Simulation summary

crystal  space group  case  method  remark  result
NiRh2Al3  P-3m1  neutral Al vacancy (8-fold site), 36-atom cell  DFT-r2SCAN  -  mean outward displacement of first-shell atoms from the defect site -0.002 Å; largest displacement magnitude among host-lattice atoms 0.038 Å
Ba5V5O14  P-3m1  -  AM05  -  mean density of states in a window of roughly ±0.4 eV centred on EF 0.391 states/eV per atom; spin polarization near EF 40.96 %; largest local spin magnetic moment μ_spin 1.683 μB
Mo2Sn3Te10  C2/m, No. 12  -  MACE-MPA-0 (machine-learned potential)  doubtful: it relaxed to a cell whose proportions differ from the given one's by over 8%  formation energy per atom -0.13 eV/atom
PtRhScY  P4mm, No. 99  (110) facet, 9.4-Å-thick slab  HSE12s  -  theoretical energy band gap 0.00 eV
C2TcU  Pnma, No. 62  (001) facet, 16.4-Å-thick slab  DFT-HSE06  doubtful: it includes the strain energy of another functional's geometry  γ_surf 2.87 J/m²
ordered ZrFe4Si1.5Ge0.5  Amm2, No. 38  -  HISS  doubtful  formation energy referenced to the P42/mnm phases of ZrFe4Si2 and ZrFe4Ge2 -1.126 meV/atom
Ag5NiPt2  Cmmm, No. 65  -  DFT-r2SCAN  -  VRH Poisson's ratio 0.390; polycrystalline P-wave velocity 3.779 km s⁻¹; transverse wave speed cT in a polycrystalline solid 1.605 km s⁻¹; elastic Debye temperature θD 214.6 K
Nb4Ru  C2/m, No. 12  (110) facet, 12.7-Å-thick slab  DFT-HSE06  -  E_vac − EF 4.08 eV
Sr6PtBi2  P-62m  -  DFT-PBEsol  without LO-TO splitting  ω_max(Γ) 151 cm-1
K2MgCl2I2  I4/mmm  S substituting for Cl, 1 in 10  SCAN+rVV10  doubtful: it includes the strain energy of another functional's geometry  substitution energy 2.72 eV
NbPd2  I4/mmm, No. 139  (100) facet, 8.4-Å-thick slab  DFT-PBEsol  -  γ_surf 2.60 J/m²
Al2Ir3Mn  P-3m1, No. 164  Hg_Al center, 1 in every 12 substituted  DFT-HSE06  -  mean density of states in a window of roughly ±0.4 eV centred on EF 0.211 states/eV per atom; spin polarization near EF 36.40 %; largest local spin magnetic moment μ_spin 4.141 μB